rev-vdW-DF2//r2SCAN+rVV10 gives the reaction 1/2 Br2(g) → Br(surface) on initially bare Cu(110), after adsorbing 2.8 Br per nm² (0.72 nm² cell) (remark: r2SCAN+rVV10 missed its lab check) a mean reaction energy (from zero up to this coverage) of -2.03 eV and a mean reaction energy (from 1.4 per nm² up to this coverage) of -2.05 eV. HSE gives an As atom occupying an O lattice site in monoclinic hafnium dioxide [P2_1/c, monoclinic] (3-fold Hf-coordinated O site, mean distance 2.08 Å, total magnetic moment 0 μB for q = +3 and 1 μB for q = +2, metastable configuration for q = +3) (remark: it has rearranged away from the named sites; one charge is never the lowest (negative U); such barriers missed their lab check, and real ones can be far lower) a classical capture barrier from the configuration-coordinate curves (electron capture at charge +3) of 0.92 eV and a Marcus capture barrier (electron capture at charge +3) of 0.33 eV. DFT-LDA predicts that wurtzite Al0.75Sc0.25N with Zn on 8.33% of the cation sites and O on 8.33% of the anion sites (stress-free, one quasi-random Al32Sc12Zn4N44O4 cell, uniform polarization reversal through the layered hexagonal structure) has a spontaneous polarization (half the charge switched along c) of 113.3 μC/cm². GGA-PBEsol gives Al self-diffusion in bulk fcc Al (remark: the same calculation in r2SCAN missed its lab check) a migration barrier of the Al vacancy of 0.63 eV and a migration barrier of the Al self-interstitial of 0.11 eV. optB88-vdW//rev-vdW-DF2 gives CH4* → CH3* + H* on Co/Si-terminated CoSi2(110) (remark: not checked against measurements) a reaction energy (each species adsorbed separately) of 0.09 eV. r2SCAN on r2SCAN+rVV10 geometries predicts that one Xe atom in a-SiOC (9 at.% C, H-free, Si42C10O64 supercell) (remark: not checked against measurements; the glass is a bond-switching model; in some cells the top is approximate, as no saddle converged) has a barrier to permeation (highest point of the easiest path through the glass, relative to the free gas, median over 5 cells) of 2.42 eV and a barrier to diffusion (highest point of the easiest path through the glass, relative to the lowest site, median over 5 cells) of 2.49 eV. r²SCAN predicts that interstitial O in amorphous In-Ga-Zn oxide (In:Ga:Zn = 3:1:1) (charge 0, as a peroxide ion, with O bonded to Zn at 1.97 Å, Ga at 2.04 Å, and O bonded to In at 2.09 Å, In at 2.19 Å) (remark: a learned potential made the glass) has a O-O bond length of 1.457 Å, a highest harmonic wavenumber of the defect's atoms, with the host held of 932 cm-1 and a mean Bader charge of that O of -0.69 e. r²SCAN gives a near-interface Si vacancy in Si4O5N2/Si(001) (Si side of interface 2, 8.9 Å in, site bound to 4 Si) (remark: one site in one model; one charge is only metastable; a nearby site is lower; a lower state of another sort isn't counted; the same calculation in HSE06 missed its lab check) a transition level above valence band of Si (+2/+1) of -0.22 eV. optB88-vdW//r2SCAN+rVV10 gives the reaction MoO2Br2 → MoO2Br* + Br* at a full inhibitor layer of butanethiol (bound by BuSH → C4H9S* + ½ H2; 5.6 per nm²) on bare TiN(100) (1.78 nm² cell) (remark: not checked against measurements; from a constrained structure, not a true saddle; other bonds change too; the inhibitors move aside, over an unknown barrier; the reference layer relaxed to a lower form; the top may be a constrained point on the way into the layer) a transition-state energy (relative to the separated reactants) of 0.86 eV and a shift of the transition-state energy by the inhibitor (inhibited less uninhibited surface, each at its best site) of 4.57 eV. ωB97M-V//ωB97X-D3(BJ) gives the gas-phase dissociative ionization e⁻ + Mo(C2H4)(CO)3 → Mo(CO)3 + C2H4⁺ + 2 e⁻ (remark: not checked against measurements) a thermochemical threshold energy at 0 K of 11.48 eV. r2SCAN with a full core hole gives an O atom (neighbours Ga at 1.84 Å (which has 5 O), Zn at 1.96 Å (4 O), In at 2.09 Å (6 O)) in amorphous In-Ga-Zn oxide (In:Ga:Zn = 1:1:2) (defect-free, quenched sample 1, 1 eV broadening, energy scale calibrated to ZnO's measured peak) (remark: not checked against measurements; a learned potential made the glass) a peak cross-section of the O K-edge absorption (1st of 2 peaks) of 1.22 Mb and a peak cross-section of the O K-edge absorption (2nd of 2 peaks) of 0.93 Mb. harmonic transition-state theory on rev-vdW-DF2 predicts that the reaction Ni(iPr-amd)2* → Ni(CH3CH(CH3)NC(CH2)NCH(CH3)CH3)(iPr-amd)* + H* on Ni/Si-terminated NiSi(111) precovered with 2.6 H per nm² (1.54 nm² cell, iPr-amd: N,N'-diisopropylacetamidinate) (remark: this method missed its lab check on clean surfaces' barriers; the layer rearranges into a higher form than its reference, and a lower one may exist; may be too fast, as any rise to the separated fragments isn't counted) has a log10 of the reaction probability per collision from the gas (300 °C, if the layer doesn't block it) of 0.0.